Simulation summary

spinel Ni₂GeO₄, +1.5% biaxial strain in the (001) plane, other dimensions held; CHGNet 0.3.0 (machine-learned potential); ΔE vs. the undeformed cell 4.016 meV per atom; average in-plane stress (tensile positive) 3.971 GPa
As1 In1, +6.75% shear strain between [001] and [110]; PBE+D3(BJ); ΔE vs. the undeformed cell 13.78 meV per atom; τ 2.295 GPa
monoclinic Al1 Ga3 O6 in Cm, no. 8, +1% uniaxial strain along [010]; PET-MAD-S 1.6+D3(BJ) (machine-learned potential); ΔE vs. the undeformed cell 0.894 meV per atom; uniaxial stress (+ tensile, − compressive) 2.857 GPa
orthorhombic Ge1 Sc4 Sn1 Te8 in C222, no. 21, +2% biaxial strain in the (001) plane; PET-OMAD-S (machine-learned potential); ΔE vs. the undeformed cell 6.152 meV per atom; average in-plane stress (tensile positive) 1.626 GPa
tetragonal O6 Pb1 Sr1 Ti1 Zr1 in P4mm, no. 99, +1.5% uniaxial strain along [001]; PBEsol; ΔE vs. the undeformed cell 0.740 meV per atom; uniaxial stress (+ tensile, − compressive) 1.317 GPa
rhombohedral In1 N7 Sc3 Y3 in R3m, no. 160, +3% uniaxial strain along [0001], other dimensions held; PBE; ΔE vs. the undeformed cell 12.21 meV per atom; uniaxial stress (+ tensile, − compressive) 10.06 GPa
monoclinic Ge1 Si4 Sn3 in Cm, no. 8, +1% uniaxial strain along [100]; PET-MAD-S 1.6 (machine-learned potential); ΔE vs. the undeformed cell 0.793 meV per atom; uniaxial stress (+ tensile, − compressive) 0.963 GPa
wurtzstannite Cu₂MnGeS₄, +3% shear strain between [001] and [100]; SevenNet-l3i5 (machine-learned potential); ΔE vs. the undeformed cell 1.049 meV per atom; τ 0.582 GPa
tetragonal Cr2 Mn1 O4 in I4₁md, no. 109, -1.5% biaxial strain in the (100) plane; rigid-ion Morse (force field) (remark: doubtful); ΔE vs. the undeformed cell 4.177 meV per atom; average in-plane stress (tensile positive) -4.008 GPa
rutile (TiO₂), +1.5% shear strain between [100] and [001]; GFN1-xTB (tight binding); ΔE vs. the undeformed cell 0.668 meV per atom; τ 1.531 GPa
orthorhombic Cu1 Rh1 in Pmma, no. 51, +1.2% uniaxial strain along [010]; MACE-MPA-0 (machine-learned potential); ΔE vs. the undeformed cell 0.925 meV per atom; uniaxial stress (+ tensile, − compressive) 1.805 GPa
CeNO4 in Cmcm, +3% uniaxial strain along [100]; MACE-MPA-0 (machine-learned potential); ΔE vs. the undeformed cell 1.362 meV per atom; uniaxial stress (+ tensile, − compressive) 0.785 GPa
cubic KNbO₃, +2.25% biaxial strain in the (001) plane, other dimensions held; PBEsol; ΔE vs. the undeformed cell 18.30 meV per atom; average in-plane stress (tensile positive) 9.692 GPa
tetragonal O4 Ru1 Ti1 in P4̄2₁m, no. 113, -0.5% uniaxial strain along [001]; SevenNet-0 (machine-learned potential); ΔE vs. the undeformed cell 0.142 meV per atom; uniaxial stress (+ tensile, − compressive) -0.868 GPa
rhombohedral Al1 In4 P2 Sb3 in R3m, no. 160, +2.25% biaxial strain in the (0001) plane; LDA; ΔE vs. the undeformed cell 9.635 meV per atom; average in-plane stress (tensile positive) 2.291 GPa
cubic ZnS, +1.5% shear strain between [110] and [001]; MACE-MPA-0 (machine-learned potential); ΔE vs. the undeformed cell 0.664 meV per atom; τ 0.698 GPa
rhombohedral Ge5 Si2 Sn3 in R3m, no. 160, +0.8% uniaxial strain along [0001]; GFN1-xTB (tight binding); ΔE vs. the undeformed cell 0.510 meV per atom; uniaxial stress (+ tensile, − compressive) 0.736 GPa
CuPt-ordered GaAlAs₂, -3% uniaxial strain along [0001]; GFN1-xTB (tight binding); ΔE vs. the undeformed cell 6.127 meV per atom; uniaxial stress (+ tensile, − compressive) -2.852 GPa
monoclinic Ge2 O8 Si1 Zr1 in C2, no. 5, +1.5% biaxial strain in the (001) plane; PBEsol; ΔE vs. the undeformed cell 0.007 meV per atom; average in-plane stress (tensile positive) 0.362 GPa
Si3GeSn2 in Imm2, +1% biaxial strain in the (001) plane; GFN1-xTB (tight binding); ΔE vs. the undeformed cell 1.229 meV per atom; average in-plane stress (tensile positive) 0.848 GPa
monoclinic C1 Hf6 N3 in Pm, no. 6, +0.75% biaxial strain in the (100) plane; r2SCAN (remark: doubtful); ΔE vs. the undeformed cell 2.342 meV per atom
AuCu9Ga2 in P3m1, +1.6% biaxial strain in the (0001) plane, other dimensions held; PET-OMAD-S (machine-learned potential); ΔE vs. the undeformed cell 6.112 meV per atom; average in-plane stress (tensile positive) 4.570 GPa
tetragonal BaTiO3 in P4mm, +1.5% biaxial strain in the (100) plane, other dimensions held; PBE; ΔE vs. the undeformed cell 4.665 meV per atom; average in-plane stress (tensile positive) 3.565 GPa
monoclinic Ba1 S2 in C2/c, no. 15, +2.25% shear strain between [100] and [010]; PBE; ΔE vs. the undeformed cell 0.547 meV per atom; τ 0.267 GPa